vdW-DF2 run on Pb2SnSTe2 [P3m1], Bi dopant on a Pb site (Bi_Pb) (next to 6 Te), 1 of 8 replaced finished: calculated largest gap near EF = 0.445 eV, calculated gap between the highest occupied and lowest unoccupied levels = 0.000 eV
HSE run on TiHg, (101)-oriented slab, around 14 angstroms thick, outermost mercury swapped out for palladium finished: D(E) averaged from about 0.2 eV below to about 0.2 eV above EF = 0.405 states/eV per atom, spin polarisation in the vicinity of the Fermi level = 8.15 %, largest on-site spin moment = 1.564 μB
r²SCAN run on RuCo3CuAl3 [P4mm], Zn dopant on an Al site (Zn_Al) (next to 8 Al, 4 Co, 1 Cu and 1 Ru), 1 of 12 replaced finished: lattice constant a = 2.999 Å, c-axis lattice parameter = 10.95 Å, average distance from the dopant site to its 14 nearest neighbors = 2.715 Å, relative change in volume per atom = -0.124 %
OFR2 run on SrRh2SiGe [Cmme], Sb dopant on a Si site (Sb_Si), 1 of 6 replaced finished: D(E) averaged from about 0.4 eV below to about 0.4 eV above EF = 0.548 states/eV per atom
BEEF-vdW run on Y2NiZn, (110)-oriented slab, around 10 angstroms thick, outermost yttrium swapped out for lutetium finished: WF = 3.5 eV
vdW-DF2 run on TiCr2Mn [F-43m], neutral Cr on the Ti site (Cr_Ti), 32 atoms per supercell finished: D(E) averaged from about 0.4 eV below to about 0.4 eV above EF = 0.702 states/eV per atom
r²SCAN run on Mg3Y3CuGe2 [P-62m], (10-10) surface, 18.6 Å film finished: WF = 3.0 eV
DD-RSH-CAM run on K2Ag2TiS4 [C222], neutral Ag on the Ti site (Ag_Ti), 36 atoms per supercell finished: calculated largest gap near EF = 2.296 eV, calculated gap between the highest occupied and lowest unoccupied levels = 0.987 eV, net magnetic moment of the simulation cell (spin only) = 3 μB, largest on-site spin moment = 0.475 μB
MS0 run on MoRh [P4/mmm], (110) face, 5.8 Å thick layer finished: D(E) averaged from about 0.2 eV below to about 0.2 eV above EF = 1.102 states/eV per atom
PET-OMat-S (machine-learned potential) run on high-temperature Ru2Ge3, Ag dopant on a Ru site (Ag_Ru) (site 1 of 3), 1 of 16 replaced finished: substitutional energy = 2.5 eV
PET-MAD-S 1.6 (machine-learned potential) run on Cs4Ag2PBi [Amm2], neutral Ag vacancy, 32-atom cell, from the pure elements finished: defect formation enthalpy ΔHf = 1.0 eV
HSE run on Ga4Al4N7P [Cm], neutral Ga on the Al site (Ga_Al) (site 4 of 4), 32 atoms per supercell finished: calculated largest gap near EF = 0.866 eV, calculated gap between the highest occupied and lowest unoccupied levels = 0.866 eV